[transition-state theory on rev-vdW-DF2//r2SCAN+rVV10] amorphous HfO2 with 6.7 OH per 100 Å² of surface, reaction [C8H17O3P]* + HfCl4 → Cl* + [C8H17O3P]HfCl3* at a full inhibitor layer of octylphosphonic acid (bound by OctPO3H2 + OH* → PC8H17O3* + H* + H2O; 5.0 per nm²), 1.19 nm² cell, gas at 10 Pa (remark: not checked against measurements; one patch of a glass that a learned potential made; the reference layer relaxed to a lower form; the top may be a constrained point on the way into the layer; with estimated vibrations): kB T² d ln k/dT for the reaction from the adsorbed state at 250 °C = 2.04 eV, log10 of the first-order rate constant for reaction of the adsorbed species, in s⁻¹, at 250 °C = -8.3, decadic logarithm of the reverse reaction rate constant, k in s⁻¹, at 250 °C = 5.3, log10 of the site-normalised forward rate (s⁻¹) at 250 °C, reverse step neglected = -18.7
[transition-state theory on rev-vdW-DF2//r2SCAN+rVV10] TiN(111), with a full layer of NH in the places of the next N, reaction N-H* + RuCp2 → N-Ru(C5H5)* + CpH (RuCp2 = bis(cyclopentadienyl)ruthenium), 0.93 nm² cell, gas at 10 Pa (remark: this method missed its lab check on sticking probabilities): kB T² d ln k/dT for the reaction from the adsorbed state at 250 °C = 2.94 eV, log10 of the first-order rate constant for reaction of the adsorbed species, in s⁻¹, at 250 °C = -14.7, decadic logarithm of the reverse reaction rate constant, k in s⁻¹, at 250 °C = 7.3, log10 of the reactive sticking probability at 250 °C = -27.1
[transition-state theory on optB88-vdW//r2SCAN+rVV10] amorphous SiO2 with 4.1 OH per nm², reaction [C6H5O3P]H* + HfCl4 → [C6H5O3P]HfCl3* + HCl at a full inhibitor layer of phenylphosphonic acid (bound by PhPO3H2 + OH* → PC6H6O3* + H2O; 3.4 per nm²), less one molecule per cell,, 1.45 nm² cell, gas at 10 Pa (remark: not checked against measurements; from a constrained structure, not a true saddle; one patch of a glass that a learned potential made; the constraint may raise the top; the products lie above the transition state; the slab has a lower form; with estimated vibrations): kB T² d ln k/dT for the reaction from the adsorbed state at 250 °C = 0.38 eV, log10 of the first-order rate constant for reaction of the adsorbed species, in s⁻¹, at 250 °C = 9.5, log10 of the reactive sticking probability at 250 °C = 0.0